Calculated properties

formula	space group	case	theory	WF [eV]	expt.
corundum-type Ti2O3	R-3c	(01-12) surface	r2SCAN+rVV10	2.95	Ti2O3 (R-3c): work function 3.9 eV (single crystal, (10-12) face, UHV cleaved)
Mg4NiRh3	R-3m	(11-26) surface, no spin	r2SCAN	3.90	-
Fe<sub>2</sub>CoSn<sub>3</sub>	No. 65	(110) face	r2SCAN	4.30	-
Hf<sub>2</sub>Ni<sub>3</sub>Rh<sub>3</sub>	No. 47	(112) face	r2SCAN	4.57	-